crystal & symmetry & functional & result \\
\hline
orthorhombic Ta$_{12}$Sn$_{3}$Sb & Pmmm & r²SCAN & interband part of Im ε(ω) at a photon energy of 3 eV 17; interband part of Im ε(ω) at a photon energy of 5 eV 12 \\
La2Mg4IrPt & Amm2 & r²SCAN & lanthanum 5d occupation number per atom 2.6; occupied La 5d band center relative to the Fermi level -2.10 eV; lanthanum 4f occupation number per atom 0.2; occupied La 4f band center relative to the Fermi level -1.63 eV; iridium 5d occupation number per atom 8.5; occupied Ir 5d band center relative to the Fermi level -2.31 eV \\